{"compound": "RuH + H channel of gas-phase RuH2 dissociation", "method": "ωB97M-V//ωB97X-D3(BJ)", "remark": "not checked against measurements", "bond dissociation energy D_0 [eV]": 2.62}
{"compound": "tungsten silicide WSi2", "space_group": "I4/mmm, tetragonal", "system": "B interstitial defect, B2H6 and H2 partial pressures of 1 bar each, compound formation neglected", "method": "PBEsol on rescaled r²SCAN geometries", "remark": "not checked against measurements", "common logarithm of the equilibrium B-to-host atom ratio in solid solution at 100 °C": -30.6, "common logarithm of the equilibrium B-to-host atom ratio in solid solution at 400 °C": -14.8, "common logarithm of the equilibrium B-to-host atom ratio in solid solution at 800 °C": -7.4}
{"compound": "substitutional N at the O site in amorphous InGaZnO4", "system": "defect charge -1, nitride anion with one Ga–N bond of 1.83 Å and three In–N bonds of 2.06, 2.12 and 2.17 Å", "method": "r²SCAN", "remark": "a learned potential made the glass", "highest harmonic wavenumber of the defect with the host atoms frozen [cm-1]": 839, "net Bader charge of that nitrogen atom [e]": -1.58}
{"compound": "Cl-terminated Si(100)-(2×1) (one Cl per dimer atom)", "system": "surface Si atom (bonded to Cl and 2 Si, and to C of the adsorbate; 1.8 Å below the adsorbate-free surface's top heavy atom) beside reacted MeCHO (inserted into a surface Si-Si bond), coverage = 0.85/nm2", "method": "r²SCAN+rVV10", "remark": "other products may be lower", "Si–Cl bond length [angstrom]": 2.05, "shortest Si–Si bond length [angstrom]": 2.33, "maximum Si–Si bond length [angstrom]": 2.37, "substrate–adsorbate bond distance d(Si–C) [angstrom]": 1.89}
{"compound": "sphalerite ZnSe", "system": "Sn substitutional on Se", "method": "r²SCAN with HSE06 band edges + a polaron self-interaction correction", "remark": "may be too deep; a charge may not be stable; the host's gap may be too narrow", "(-1/-2) thermodynamic transition level above the valence band edge [eV]": 2.33, "(-1/-2) thermodynamic transition level below the conduction band edge [eV]": 0.09}
{"compound": "Ag_Mo in a-MoN", "system": "site-averaged", "method": "r²SCAN", "remark": "not checked against measurements; a learned potential made the glass; some hops differ from the host atom's; only 1 site gave a value; sites were chosen for an easy hop of the host's atom", "impurity–vacancy binding energy with a neighboring V_Mo (positive values mean attraction) [eV]": 1.45}
{"compound": "borophosphosilicate glass with three B and two P to 14 Si (modelled as Si28B6P4O75)", "system": "reaction Si-O + HF → Si-F + H-O of one molecule with one Si-O bond, at one 1.61 Å bond picked as typical, with the attacked Si bonded to 4 O, and the leaving O to 2 Si at an angle of 137° to the bond, at the transition state", "method": "r²SCAN+rVV10", "remark": "the glass is a bond-switching model; the highest of 2 saddles", "internuclear distance r between the attacked silicon and the leaving oxygen [angstrom]": 2.00, "separation between the Si under attack and the incoming molecule's F [angstrom]": 1.66, "separation of the migrating hydrogen from the molecule-derived fluorine [angstrom]": 2.01, "O···H distance (leaving atom to transferred atom) [angstrom]": 0.97}
{"compound": "β-Si3N4(0001) with 6.0 NH2/nm² and 6.0 NH/nm²", "system": "band of the Si-N stretch of NH2 bonded to Si (mixed with the motion of the slab's own bonds; one mode per cell) at the reacting site after the step N-H* + SiMe3(NMe2) → N-SiMe2(NMe2)* + CH4, cell area 1.5 nm²", "method": "rev-vdW-DF2", "remark": "such values missed their lab check in r2SCAN+rVV10; the product may have lower forms", "vibrational frequency in the harmonic approximation [cm-1]": 833}